According to r²SCAN, cubic VFe2Ga (Fm-3m, No. 225) has a volume of 11 Å³ per atom.
At the N12 level, orthorhombic VNbP2 (Pmc2_1, No. 26) shows a density of states within about 0.2 eV of the Fermi level of 0.388 states/eV per atom.
At the rVV10 level, rhombohedral GeBi2S4 (R-3m, No. 166) (remark: without LO-TO splitting) shows a highest zone-center phonon of 258 cm⁻¹.
At the AFQMC level, zinc-blende SrO (F-43m) shows a cohesive energy of 4.964 eV/atom. In experiments on SrO (Fm-3m), the cohesive energy is 240 kcal/mol, or 5.2 eV per atom.
According to r2SCAN+D3(BJ), rhombohedral AlTe (R-3m, No. 166) (started as C2/m) has a calculated smallest direct gap of 2.039 eV.
According to GGA-PBEsol, rhombohedral BaPdH2 (R-3m, No. 166) (remark: doubtful) has a mean electronic relative permittivity of 7.880 and a long-wavelength refractive index (mean over directions) of 2.807.
At the r²SCAN level, tetragonal ScRhPt2 (P4/mmm, No. 123) shows a density of states within about 0.2 eV of the Fermi level of 0.803 states/eV per atom and a mean Fermi velocity of 4.468 10⁵ m/s.
According to r²SCAN, Cu2HgSiSe4 (I-42m) (-3% biaxial strain in the (001) plane) has a volume of 22 Å³ per atom.
At the HSE level, trigonal DyV2O6 (P-31m, No. 162) shows a magnetic moment of 0.4 μB per atom.
According to r²SCAN, NaBO2 (I-42d) has a formation energy of -2.4 eV per atom. In the lab, NaBO2 (R-3c) shows a formation enthalpy of -977 kJ/mol (298 K).
At the GGA-PBEsol level, monoclinic ScGe (P2_1/m, No. 11) shows a density of states within about 0.4 eV of the Fermi level of 0.511 states/eV per atom.
According to HSE, rhombohedral SrNiMnZn (R3m, No. 160) has a volume of 23 Å³ per atom.